| crystal | symmetry | functional | birefringence at 315 nm, if that lies below the direct gap | refractive index at 315 nm, if that lies below the direct gap |
|---|---|---|---|---|
| CrVO4-type InPO4 | Cmcm | r2SCAN with independent particles and G0W0's gap, at 315 nm | 0.047 | 1.71 |
| SbPO4 | P2_1/m | r2SCAN with independent particles and G0W0's gap, at 315 nm | 0.121 | 1.85 |